Computed values

According to r2SCAN, Hf4Zr8AgAu3 [#139] has a mass per unit volume of 10.46 g/cm³, an average nearest-neighbor distance of 3.028 Å, a lattice parameter a of 6.421 Å, a c-axis length of 16.50 Å, an average distance from Ag to its 12 nearest neighbors of 3.072 Å and an average distance from Au to its 12 nearest neighbors of 3.066 Å.
According to PBEsol, Ba3SrTaNbO9 [#156] has a mass per unit volume of 6.570 g/cm³, an average nearest-neighbor distance of 2.160 Å, a lattice parameter a of 5.906 Å, a c-axis length of 7.677 Å, an average distance from Nb to its 3 nearest neighbors of 1.885 Å and an average distance from Ta to its 3 nearest neighbors of 1.906 Å.
According to r2SCAN, La6BiSbO6 [#8] has a mass per unit volume of 6.697 g/cm³, an average nearest-neighbor distance of 2.500 Å, a lattice parameter a of 13.90 Å, a b-axis lattice constant of 4.143 Å, a c-axis length of 12.38 Å and an angle between the a and c axes of the conventional cell of 118.7 degrees.
At the PBEsol level, CuFeCoSn2 [#51] shows a mass per unit volume of 9.182 g/cm³, an average nearest-neighbor distance of 2.539 Å, a lattice parameter a of 5.167 Å, a b-axis lattice constant of 4.059 Å, a c-axis length of 7.169 Å and an average distance from Sn to its 6 nearest neighbors of 2.583 Å.
At the PBEsol level, K3NaO2 [#164] shows a mass per unit volume of 1.781 g/cm³, an average nearest-neighbor distance of 2.467 Å, a lattice parameter a of 7.830 Å, an average distance from Na to its 3 nearest neighbors of 2.358 Å and an average distance from K to its 3 nearest neighbors of 2.578 Å.
At the r2SCAN level, CsRb3Ni2Bi4 [Amm2] shows a mass per unit volume of 6.036 g/cm³, an average nearest-neighbor distance of 2.995 Å, a lattice parameter a of 6.612 Å, a b-axis lattice constant of 7.706 Å, a c-axis length of 14.50 Å and an average distance from Cs to its 2 nearest neighbors of 3.901 Å.
According to r2SCAN, Lu4PdAuCu2 [Pm] has a mass per unit volume of 11.30 g/cm³, an average nearest-neighbor distance of 2.802 Å, a lattice parameter a of 5.373 Å, a b-axis lattice constant of 4.451 Å, a c-axis length of 6.945 Å and an angle between the a and c axes of the conventional cell of 90.57 degrees.
At the r2SCAN level, TaNiPdAu [#22] shows a mass per unit volume of 15.20 g/cm³, an average nearest-neighbor distance of 2.755 Å, an average distance from Pd to its 12 nearest neighbors of 2.758 Å and an average distance from Ni to its 12 nearest neighbors of 2.758 Å.
At the r2SCAN level, Sc8Ru2ZnCu [I4/mmm] shows a mass per unit volume of 4.717 g/cm³, an average nearest-neighbor distance of 2.783 Å, a lattice parameter a of 4.590 Å, a c-axis length of 23.08 Å, an average distance from Zn to its 8 nearest neighbors of 2.817 Å and an average distance from Cu to its 8 nearest neighbors of 2.817 Å.
At the HSE06+D3 level, Al2SnI2Br4 [#1] shows a mass per unit volume of 3.608 g/cm³, an average nearest-neighbor distance of 2.479 Å, a lattice parameter a of 6.981 Å, a b-axis lattice constant of 7.096 Å, a c-axis length of 8.752 Å and a mean I NN distance of 2.634 Å.
According to r2SCAN, Sc4ZrTi6Mn5P8 [#35] (remark: doubtful) has a mass per unit volume of 4.882 g/cm³, an average nearest-neighbor distance of 2.582 Å, a lattice parameter a of 7.276 Å, a b-axis lattice constant of 7.330 Å, a c-axis length of 13.79 Å and an average distance from Zr to its 5 nearest neighbors of 2.665 Å.
According to r2SCAN, V6CrOs3Ru2 [Immm] has a mass per unit volume of 11.82 g/cm³, an average nearest-neighbor distance of 2.543 Å, a lattice parameter a of 4.204 Å, a b-axis lattice constant of 5.972 Å, a c-axis length of 12.65 Å and an average distance from Ru to its 8 nearest neighbors of 2.608 Å.
According to HSE06, SrCaIn2Al2Se8 [#89] has a mass per unit volume of 4.417 g/cm³, an average nearest-neighbor distance of 2.549 Å, a lattice parameter a of 7.726 Å, a c-axis length of 6.570 Å and an average distance from Se to its 2 nearest neighbors of 2.503 Å.
At the PBEsol level, Mg2ZnHgSSe3 [#6] shows a mass per unit volume of 4.858 g/cm³, an average nearest-neighbor distance of 2.460 Å, a lattice parameter a of 6.723 Å, a b-axis lattice constant of 4.130 Å, a c-axis length of 7.185 Å and an angle between the a and c axes of the conventional cell of 90.03 degrees.
According to r2SCAN, KV2Br5Cl [#8] has a mass per unit volume of 3.481 g/cm³, an average nearest-neighbor distance of 2.590 Å, a lattice parameter a of 6.718 Å, a b-axis lattice constant of 11.39 Å, a c-axis length of 7.191 Å and an angle between the a and c axes of the conventional cell of 92.94 degrees.
At the r2SCAN level, Ta4Mn6NiAu [#164] shows a mass per unit volume of 13.57 g/cm³, an average nearest-neighbor distance of 2.470 Å, a lattice parameter a of 4.750 Å, a c-axis length of 8.195 Å, an average distance from Au to its 12 nearest neighbors of 2.689 Å and an average distance from Ni to its 12 nearest neighbors of 2.625 Å.
According to r2SCAN, LiAlCu6 [#123] has a mass per unit volume of 7.266 g/cm³, an average nearest-neighbor distance of 2.540 Å, an average distance from Li to its 12 nearest neighbors of 2.559 Å and an average distance from Al to its 12 nearest neighbors of 2.561 Å.
At the PBEsol level, Y3ScAl2In2N8 [#10] shows a mass per unit volume of 6.082 g/cm³, an average nearest-neighbor distance of 2.234 Å, a lattice parameter a of 5.505 Å, a b-axis lattice constant of 3.287 Å, a c-axis length of 10.80 Å and an angle between the a and c axes of the conventional cell of 98.91 degrees.
According to r2SCAN, SnPbHgO2Cl2 [#8] has a mass per unit volume of 6.800 g/cm³, an average nearest-neighbor distance of 2.402 Å, a lattice parameter a of 11.97 Å, a b-axis lattice constant of 3.860 Å, a c-axis length of 8.104 Å and an angle between the a and c axes of the conventional cell of 124.8 degrees.
According to PBEsol, Pd4Mn5PtNi4 [#38] (remark: not the ground state) has a mass per unit volume of 10.19 g/cm³, an average nearest-neighbor distance of 2.556 Å, a lattice parameter a of 3.877 Å, a b-axis lattice constant of 3.875 Å, a c-axis length of 24.53 Å and an average distance from Pt to its 12 nearest neighbors of 2.743 Å.
At the r2SCAN level, NbVO4 [#26] shows a mass per unit volume of 4.713 g/cm³, an average nearest-neighbor distance of 1.950 Å, a lattice parameter a of 3.043 Å, a b-axis lattice constant of 4.894 Å, a c-axis length of 9.832 Å and an average distance from V to its 6 nearest neighbors of 2.019 Å.
According to rVV10, arsenic monoxide [#2] has a mass per unit volume of 4.734 g/cm³, an average nearest-neighbor distance of 1.901 Å and an average distance from O to its 2 nearest neighbors of 1.901 Å.
According to r2SCAN, Hf8AlGaGe2B4 [#44] has a mass per unit volume of 10.24 g/cm³, an average nearest-neighbor distance of 2.473 Å, a lattice parameter a of 3.397 Å, a b-axis lattice constant of 27.89 Å and a c-axis length of 5.864 Å.
According to r2SCAN, Ba4MgCuGe4O14 [#81] has a mass per unit volume of 4.873 g/cm³, an average nearest-neighbor distance of 1.922 Å, a lattice parameter a of 8.451 Å, a c-axis length of 5.494 Å, an average distance from Cu to its 4 nearest neighbors of 1.947 Å and an average distance from Mg to its 4 nearest neighbors of 1.959 Å.